ordered In0.6Ga0.4As0.2Sb0.8(100) surface (Imm2), thickness t = 6.7 Å
functional: GGA-PBEsol
remark: doubtful
work function Φ: 4.55 eV

HfNiAl (P-62m), Fe_Ni defect (6-fold site), 1 out of 9
functional: MACE-MPA-0 (machine-learned potential)
substitutional energy: 1.01 eV